When the asymmetric 56° grain boundary (5 -1 2)/(2 -1 -1) in FeB-type TiSi is calculated with DFT-r2SCAN (remark: a lower structure may exist), the ΔV/A is 0.22 angstrom, the nearest-neighbour Si–Si spacing (minimum) is 2.25 angstrom, the closest Si-Ti approach is 2.40 angstrom and the nearest-neighbour Ti–Ti spacing (minimum) is 2.83 angstrom.

We ran ωB97M-V/C-PCM//B3LYP-D4 on the aqueous reaction Si(OCH3)3(CH2OC(O)(C(CH3)(=CH2))) + H2O → Si(OH)(OCH3)2(CH2OC(O)(C(CH3)(=CH2))) + CH3OH (1 M undissociated species in pure water, implicit solvent only) (remark: checked against only a few measurements) and found that its G(products) − G(reactants) at 25 °C is -15.4 kJ mol⁻¹.